compound & case & method & result \\
\hline
the second transition state in the aqueous cleavage of the Si-Ge bond of Si(GeH3)(OH)2-GeH3 (a cluster model of SiGe) by OH⁻ with N(CH3)4⁺ & 3 further explicit waters, etchant at 1 mol/L, its parts already together, associative path; at this point: Si-Ge breaks & ωB97M-V/SMD//B3LYP-D4 & Si-Ge Wiberg bond order (bond to the leaving group) 0.34; intrinsic atomic orbital charge on the central Si 1.44 e; intrinsic atomic orbital charge on the leaving Ge -0.28 e \\
first intermediate in the aqueous cleavage of the Si-Ge bond of Si(OSiH3)2(GeH3)-GeH3 (a cluster model of SiGe under its native oxide) by F⁻ & 3 further explicit waters, etchant at 1 mol/L, associative path; at this point: adduct & ωB97M-V/SMD//B3LYP-D4 & Si-Ge Wiberg bond order (bond to the leaving group) 0.89; intrinsic atomic orbital charge on the central Si 1.19 e; intrinsic atomic orbital charge on the leaving Ge 0.14 e; Si-F Wiberg bond order (new bond) 0.39 \\
second transition state in the aqueous oxidation of the Si-Ge bond of Si(GeH3)(OH)2-GeH3 (a cluster model of SiGe) by H2O2 with HF & 3 further explicit waters, etchant at 1 mol/L, its parts already together, multistep oxidation; at this point: Ge-O forms, Si-Ge breaks, O-O breaks and H transfer & ωB97M-V/SMD//B3LYP-D4 & Si-Ge Wiberg bond order (bond to the leaving group) 0.64; intrinsic atomic orbital charge on the central Si 1.26 e; intrinsic atomic orbital charge on the leaving Ge 0.14 e \\
the first transition state in the aqueous cleavage of the Si-Ge bond of SiH(OH)2-GeH3 (a cluster model of SiGe) by HF2⁻ & 3 further explicit waters, etchant at 1 mol/L, associative path; at this point: Si-F forms & ωB97M-V/SMD//B3LYP-D4 & Si-Ge Wiberg bond order (bond to the leaving group) 0.91; intrinsic atomic orbital charge on the central Si 1.27 e; intrinsic atomic orbital charge on the leaving Ge 0.14 e; Si-F Wiberg bond order (forming bond) 0.17 \\
first TS on the Si–Ge cleavage pathway for water attack on the SiGe model cluster SiF3-GeH3 in aqueous solution & 3 further explicit waters, in pure water, associative path; at this point: Si-O forms and H transfer & ωB97M-V/SMD//B3LYP-D4 & Si-Ge Wiberg bond order (bond to the leaving group) 0.90; intrinsic atomic orbital charge on the central Si 1.70 e; intrinsic atomic orbital charge on the leaving Ge 0.15 e; Si-O Wiberg bond order (forming bond) 0.23 \\
first transition state in the aqueous oxidation of the Si-Ge bond of SiF3-GeH3 (a cluster model of SiGe) by peracetic acid & 3 further explicit waters, etchant at 1 mol/L, multistep oxidation; at this point: Si-O forms and H transfer & ωB97M-V/SMD//B3LYP-D4 & Si-Ge Wiberg bond order (bond to the leaving group) 0.91; intrinsic atomic orbital charge on the central Si 1.66 e; intrinsic atomic orbital charge on the leaving Ge 0.17 e; Si-O Wiberg bond order (forming bond) 0.28 \\
the second intermediate in the aqueous cleavage of the Si-Ge bond of SiF3-GeH3 (a cluster model of SiGe) by OH⁻ & 3 further explicit waters, etchant at 1 mol/L, associative path; at this point: adduct & ωB97M-V/SMD//B3LYP-D4 & Si-Ge Wiberg bond order (bond to the leaving group) 0.86; intrinsic atomic orbital charge on the central Si 1.68 e; intrinsic atomic orbital charge on the leaving Ge 0.09 e; Si-O Wiberg bond order (new bond) 0.69 \\
the first transition state in the aqueous oxidation of the Si-Ge bond of SiH2(OH)-GeH3 (a cluster model of SiGe) by H2O2 & 3 further explicit waters, etchant at 1 mol/L, multistep oxidation; at this point: Si-O forms and 2 H transfers & ωB97M-V/SMD//B3LYP-D4 & Si-Ge Wiberg bond order (bond to the leaving group) 0.91; intrinsic atomic orbital charge on the central Si 0.92 e; intrinsic atomic orbital charge on the leaving Ge 0.10 e; Si-O Wiberg bond order (forming bond) 0.42 \\
Si(SiH3)2(OH)-GeH3 (solvent: water) & prior to attack on the bond marked by the dash & ωB97M-V/SMD//B3LYP-D4 & Si-Ge Wiberg bond order (bond to the leaving group) 0.94; intrinsic atomic orbital charge on the central Si 0.56 e; intrinsic atomic orbital charge on the leaving Ge 0.20 e; HOMO energy -9.168 eV; LUMO energy (may be a diffuse state) 0.744 eV \\
the second intermediate in the aqueous cleavage of the Si-Ge bond of Si(GeH3)F2-GeH3 (a cluster model of SiGe) by HF2⁻ & 3 further explicit waters, etchant at 1 mol/L, associative path; at this point: adduct & ωB97M-V/SMD//B3LYP-D4 & Si-Ge Wiberg bond order (bond to the leaving group) 0.76; intrinsic atomic orbital charge on the central Si 1.46 e; intrinsic atomic orbital charge on the leaving Ge 0.01 e \\
the first intermediate in the aqueous cleavage of the Si-Ge bond of SiH(GeH3)(OH)-GeH3 (a cluster model of SiGe) by HF & 3 further explicit waters, etchant at 1 mol/L, associative path; at this point: adduct & ωB97M-V/SMD//B3LYP-D4 & Si-Ge Wiberg bond order (bond to the leaving group) 0.75; intrinsic atomic orbital charge on the central Si 1.00 e; intrinsic atomic orbital charge on the leaving Ge -0.02 e; Si-F Wiberg bond order (new bond) 0.38 \\
the second transition state in the aqueous oxidation of the Si-Ge bond of Si(OSiH3)2(GeH3)-GeH3 (a cluster model of SiGe under its native oxide) by peracetic acid & 3 further explicit waters, etchant at 1 mol/L, multistep oxidation; at this point: Ge-O forms, Si-Ge breaks, O-O breaks and 2 H transfers & ωB97M-V/SMD//B3LYP-D4 & Si-Ge Wiberg bond order (bond to the leaving group) 0.72; intrinsic atomic orbital charge on the central Si 1.23 e; intrinsic atomic orbital charge on the leaving Ge 0.16 e \\